Formula	Symmetry	System	Theory	Result	lab value
Ca4Ru6O19	I23	-	DFT-r2SCAN	formation energy -1.72 eV/atom	-
AlMoB MAB phase	-	(010) face	DFT-r2SCAN	work function 3.19 eV	-
rutile MnF$_2$	-	-	r2SCAN+U	formation energy -2.95 eV/atom	formation enthalpy -189 kcal/mol, or -2.73 eV/atom (single crystal, 298 K)
ZnGeAsP	I2$_1$2$_1$2$_1$, No. 24	-	r2SCANh	net magnetic moment 0.00 μB/atom	-
LiSi2N3	Cmc21	-	Boltzmann equation in r2SCAN	share of the lattice thermal conductivity that is tunnelling between modes at 300 K by the Boltzmann equation in r2SCAN 0.56 %; ratio of the best direction's lattice thermal conductivity to the worst's at 300 K by the Boltzmann equation in r2SCAN 1.39; lattice thermal conductivity in its worst direction at 300 K by the Boltzmann equation in r2SCAN 50.35 W/(m K); mean width of the phonons, as a share of their frequency, at 300 K by the Boltzmann equation in r2SCAN 0.39 %; mean lattice thermal conductivity at 300 K by the Boltzmann equation in r2SCAN 62.33 W/(m K)	-
NiAs$_2$O$_4$	P4$_2$/mbc, No. 135	-	r2SCAN with the gap of HSE06, with independent particles	film's extinction coefficient k at 248 nm 0.29; film's refractive index n at 248 nm 2.45	-
Zn$_2$TeS	I-42d, No. 122	-	r2SCAN+rVV10	binding energy of the lowest exciton with the ions' screening 0.0171 eV; radius of the lowest exciton with the ions' screening 41.9 Å; phonon energy under which nine tenths of the ions' screening lies 40 meV; share by which the ions weaken the binding of the lowest exciton, be it direct or indirect 45 %	-
Mo$_2$W	Fmmm, No. 69	(115) face	DFT-r2SCAN	work function 4.41 eV	-
tetragonal BiOBr	P4/nmm, No. 129	temperature: 300, mass of: Br, mass: 126.9	Boltzmann equation in r2SCAN+rVV10, with Br's mass set to 126.9	mean lattice thermal conductivity at 300 K by the Boltzmann equation in r2SCAN, with one element's mass changed 3.93 W/(m K); lattice thermal conductivity in its best direction at 300 K by the Boltzmann equation in r2SCAN, with one element's mass changed 5.46 W/(m K); lattice thermal conductivity in its worst direction at 300 K by the Boltzmann equation in r2SCAN, with one element's mass changed 0.86 W/(m K); ratio of the best direction's lattice thermal conductivity to the worst's at 300 K by the Boltzmann equation in r2SCAN, with one element's mass changed 6.35; mean lattice thermal conductivity with one isotope of each element at 300 K by the Boltzmann equation in r2SCAN, with one element's mass changed 3.94 W/(m K); mean width of the phonons, as a share of their frequency, at 300 K by the Boltzmann equation in r2SCAN, with one element's mass changed 3.31 %	-
Ta$_4$GdO$_{12}$	Pm, No. 6	-	DFT-HSE06	calculated band gap 1.50 eV	-
SrC6	P63/mmc	-	DFT-r2SCAN	density 3.33 g/cm³; energy above competing phases -8 meV/atom; cohesive energy 6.86 eV/atom; states at Fermi level 0.23 per eV per atom	-
Sr2Au3Sb	Fmmm	-	DFT-r2SCAN	density 9.12 g/cm³; energy above competing phases 43 meV/atom; cohesive energy 3.58 eV/atom; states at Fermi level 0.33 per eV per atom	-